{"compound": "platinum titanium telluride (PtTi2Te4)", "space_group": "P2/m", "method": "r2SCAN+rVV10", "remark": "the magnetic order is undecided", "magnetic moment [μB/atom]": 0.01}
{"compound": "Cu4GeO4", "space_group": "P42/n", "method": "DFT (r2SCAN)", "magnetic moment [μB/atom]": 0.00}